At the r2SCAN+U level, WOCl2 in P42/mcm, tetragonal shows an atomic volume of 22 Å³ per atom.